First-principles data

[r2SCAN+rVV10] Si2Cl6 on the Ge(100)-(2×1):Cl surface, one Cl on every dimer atom, molecular adsorption, coverage 0.78 nm⁻²: minimum nonbonded Cl(ads)···Cl(surf) distance = 3.58 Å, largest Δd(Si-Si) on adsorption = 0.033 Å, largest change in Si–Cl bond distance upon adsorption = 0.005 Å
[r2SCAN+rVV10] SiCl4 adsorbed on Cu(100), with half a layer of Cl in fourfold hollows (c(2×2)), molecular adsorption, coverage 0.99 nm⁻²: minimum nonbonded Cl(ads)···Cl(surf) distance = 3.60 Å, largest change in Si–Cl bond distance upon adsorption = 0.002 Å